Computed values

Ge(100)-(2×1), with one Cl on each dimer atom, recoil ejection of GeCl from the surface, kick along the outward normal to the group GeCl as a whole, which has 3 Ge-Ge bonds to the surface and whose Ge lies 2.03 Å below the highest atom, 1.28 nm² cell at 0 K, one trajectory after a recoil of 6.496 eV
functional: r2SCAN molecular dynamics
sphere-integrated magnetic moment on the GeCl fragment after 168.67 fs: 0.00 μB
sphere-integrated magnetic moment on the GeCl fragment after 213.33 fs: 0.25 μB